Calculated properties

Crystal & Symmetry & System & Theory & Remark & Result \\
\hline
C & Fd-3m, #227 & As–O defect pair ($\mathrm{As_{C}}$–$\mathrm{O_{C}}$), charge +1, Cs symmetry, atom: the defect's O, with 2 C and 1 As as neighbours & RPBE at r2SCAN's lattice & - & single-atom (Einstein) wavenumber (stiffest axis, with all other atoms held) 850 cm-1 \\
4H-SiC & - & B–S defect pair ($\mathrm{B_{Si}}$–$\mathrm{S_{C}}$), 4H polytype, charge +1, Cs symmetry, atom: the defect's B, with 3 C and 1 S as neighbours & RPBE at r2SCAN's lattice & - & single-atom (Einstein) wavenumber (stiffest axis, with all other atoms held) 703 cm-1 \\
Si2N2O & Cmc21 & Al on Si's site next to a vacancy of N, charge 0, C1 symmetry, atom: the defect's Al, with 1 O and 2 N as neighbours & HSE06 at r2SCAN's lattice & - & single-atom (Einstein) wavenumber (stiffest axis, with all other atoms held) 656 cm-1 \\
diamond cubic Si & - & Pt–Li defect pair ($\mathrm{Pt_{Si}}$–$\mathrm{Li_{i}}$), charge -1, Cs symmetry, atom: the defect's Li, with 1 Pt and 9 Si as neighbours & DFT-r2SCAN & the ground state's spin is unsure & single-atom (Einstein) wavenumber (stiffest axis, with all other atoms held) 463 cm-1; single-atom (Einstein) wavenumber (middle axis, with all other atoms held) 395 cm-1; single-atom (Einstein) wavenumber (softest axis, with all other atoms held) 394 cm-1 \\